TPSS predicts that MoAu3 (P6_3/mmc, hexagonal) has a DOS within ~0.2 eV of EF of 1.000 states/eV per atom.